{"formula": "beta-moly disilicide", "case": "(0001) facet, slab thickness = 8.8 Å", "xc": "PET-OMAD-S (machine-learned potential)", "γ_surf [J/m²]": 1.9}
{"formula": "Ta2TiC3", "sg": "P-3m1", "case": "(10-10) surface, 8.1 Å film", "xc": "PBEsol", "γ_surf [J/m²]": 4.1}
{"formula": "chalcopyrite copper indium selenide", "sg": "I-42d", "case": "(110) facet, slab thickness = 12.2 Å", "xc": "PET-OMAD-S (machine-learned potential)", "γ_surf [J/m²]": 0.4}
{"formula": "FeB-type TiSi", "sg": "Pnma", "case": "(100) surface, 13.1 Å film", "xc": "PET-OMAD-S (machine-learned potential)", "γ_surf [J/m²]": 2.5}
{"formula": "HfMoCN", "sg": "P3m1", "case": "(11-20) facet, slab thickness = 4.5 Å", "xc": "r2SCAN", "γ_surf [J/m²]": 2.8}
{"formula": "CoNiCu", "sg": "Imm2", "case": "(010) facet, slab thickness = 3.6 Å", "xc": "r2SCAN", "remark": "doubtful: it includes the strain energy of another functional's geometry", "γ_surf [J/m²]": 2.1}
{"formula": "MgAgAs-type TiPtGe", "case": "(110) facet, slab thickness = 4.2 Å", "xc": "PBEsol", "γ_surf [J/m²]": 2.0}
{"formula": "WMoC2", "sg": "P-3m1", "case": "(10-10) facet, slab thickness = 7.6 Å", "xc": "MACE-MPA-0 (machine-learned potential)", "γ_surf [J/m²]": 2.8}
{"formula": "TiCuAl3", "sg": "P3m1", "case": "(11-20) facet, slab thickness = 8.3 Å", "xc": "MACE-MPA-0 (machine-learned potential)", "γ_surf [J/m²]": 1.2}
{"formula": "B3 zinc monoxide", "case": "(110) facet, slab thickness = 11.3 Å", "xc": "LDA", "remark": "doubtful: it includes the strain energy of another functional's geometry", "γ_surf [J/m²]": 1.2}
{"formula": "TiSi2-type titanium digermanide", "case": "(010) facet, slab thickness = 8.5 Å", "xc": "MACE-MPA-0 (machine-learned potential)", "γ_surf [J/m²]": 1.3}
{"formula": "body-centered cubic molybdenum", "case": "(001) facet, slab thickness = 9.4 Å", "xc": "SevenNet-l3i5 (machine-learned potential)", "γ_surf [J/m²]": 3.5, "experiment": "Mo (bcc, Im-3m): mean surface energy = 2.2 J/m²"}
{"formula": "HfZrN2", "sg": "P-6m2", "case": "(11-20) facet, slab thickness = 4.8 Å", "xc": "PBE", "γ_surf [J/m²]": 2.4}
{"formula": "Mg2ZnO3", "sg": "C2/m", "case": "(100) facet, slab thickness = 19.2 Å", "xc": "PET-OMAD-S (machine-learned potential)", "γ_surf [J/m²]": 0.8}
{"formula": "MoSi2-type AlAu2", "case": "(001) facet, slab thickness = 8.8 Å", "xc": "r2SCAN", "remark": "doubtful: it includes the strain energy of another functional's geometry", "γ_surf [J/m²]": 1.3}
{"formula": "InGaAl2O6", "sg": "P-3m1", "case": "(10-10) facet, slab thickness = 11.0 Å", "xc": "PBE+D3(BJ)", "remark": "doubtful: it includes the strain energy of another functional's geometry", "γ_surf [J/m²]": 1.3}
{"formula": "yttrium orthoniobate (YNbO4)", "sg": "P2_1", "case": "(001) facet, slab thickness = 5.3 Å", "xc": "PBE", "remark": "doubtful: it includes the strain energy of another functional's geometry", "γ_surf [J/m²]": 1.7}
{"formula": "CoCuAl", "sg": "I4mm", "case": "(110) facet, slab thickness = 8.0 Å", "xc": "r2SCAN", "remark": "doubtful: it includes the strain energy of another functional's geometry", "γ_surf [J/m²]": 2.0}
{"formula": "CdZnS2", "sg": "R3m", "case": "(11-20) facet, slab thickness = 7.9 Å", "xc": "PBE", "remark": "doubtful: it includes the strain energy of another functional's geometry", "γ_surf [J/m²]": 0.4}
{"formula": "TiMo5", "sg": "P4/mmm", "case": "(101) surface, 9.0 Å film", "xc": "PBE", "γ_surf [J/m²]": 3.0}
{"formula": "SnGe3Te4", "sg": "Cm", "case": "(010) facet, slab thickness = 4.2 Å", "xc": "PET-MAD-S 1.6 (machine-learned potential)", "γ_surf [J/m²]": 0.2}
{"formula": "WNbO4", "sg": "Cmmm", "case": "(010) facet, slab thickness = 14.1 Å", "xc": "PBE", "γ_surf [J/m²]": 1.0}
{"formula": "KLaAl8", "sg": "C2/m", "case": "(010) surface, 6.6 Å film", "xc": "PET-OMat-S (machine-learned potential)", "γ_surf [J/m²]": 0.8}
{"formula": "ullmannite-type PdSbS", "case": "(001) facet, slab thickness = 6.3 Å", "xc": "PET-OMat-S (machine-learned potential)", "γ_surf [J/m²]": 0.4}
{"formula": "TaWN2", "sg": "Pmc2_1", "case": "(010) facet, slab thickness = 11.7 Å", "xc": "PET-MAD-S 1.6 (machine-learned potential)", "γ_surf [J/m²]": 2.6}
{"formula": "B3 magnesium selenide", "case": "(110) facet, slab thickness = 8.4 Å", "xc": "PBE+D3(BJ)+SOC", "remark": "doubtful: it includes the strain energy of another functional's geometry", "γ_surf [J/m²]": 0.6}
{"formula": "fcc nickel", "case": "(001) facet, slab thickness = 10.4 Å", "xc": "MACE-MPA-0 (machine-learned potential)", "γ_surf [J/m²]": 3.3, "experiment": "Ni (Fm-3m): mean surface energy = 2.28 J/m² (solid-vapor surface)"}
{"formula": "Cd2ZnS3", "sg": "C2", "case": "(100) facet, slab thickness = 18.0 Å", "xc": "PBEsol", "γ_surf [J/m²]": 0.5}
{"formula": "gamma-TiCu", "case": "(100) facet, slab thickness = 4.7 Å", "xc": "RPBE", "γ_surf [J/m²]": 1.8}
{"formula": "Hf2TiCN2", "sg": "I4/mmm", "case": "(001) facet, slab thickness = 20.6 Å", "xc": "PET-OMat-S (machine-learned potential)", "γ_surf [J/m²]": 0.7}
{"formula": "Cu2O", "sg": "Pn-3m", "case": "(111) surface, 7.3 Å film", "xc": "rigid-ion Morse (force field)", "γ_surf [J/m²]": 0.7}
{"formula": "GeSnO4", "sg": "Cmmm", "case": "(010) facet, slab thickness = 9.8 Å", "xc": "PBEsol", "γ_surf [J/m²]": 1.2}